When CaCrO(AsO₄) (C2/c, no. 15) is calculated with r2SCAN+U, the mean spins with what they induce (Cr) is 3 μB.
We ran r²SCAN on K₂NpO₄(O₂) (C2/m, no. 12) and found that its energy above hull is 113 meV/atom, its cohesive energy is 4.58 eV/atom, its density is 4.01 g/cm³ and its formation energy with spin-orbit coupling is -2.039 eV/atom.
We ran r²SCAN on La₂PtZn (P2₁/m, no. 11) and found that its states at the Fermi level is 0.69 per eV per atom.
We ran r²SCAN on Y3Co7B2 (R-3m) and found that its mean Bader basin volume (Y) is 14.1 Å³, its mean Bader basin volume (Co) is 14.1 Å³ and its mean Bader basin volume (B) is 8.9 Å³.
When C4H14ClErO9 (C2/c) is calculated with r2SCAN+rVV10, the bulk modulus is 34 GPa.
When CaCu₂AgAs₂ (P3̄m1, no. 164) is calculated with r²SCAN, the interband ε2 (0.5 eV) is 36, the interband ε2 (0.75 eV) is 23, the interband ε2 (1 eV) is 9.5, the interband ε2 (1.25 eV) is 6.7, the interband ε2 (1.5 eV) is 9.0 and the interband ε2 (2 eV) is 8.1.
We ran HSE on Sr₂La₂MgTi₃O₁₂ (P1, no. 1) and found that its calculated band gap with spin-orbit coupling is 3.66 eV.
When C12H12Ag2CoN8 (P-421c) is calculated with r2SCAN+rVV10 shifted to the HSE06 gap, the refractive index at 589 nm (across c) is 1.79 and the refractive index at 589 nm (along c) is 1.77.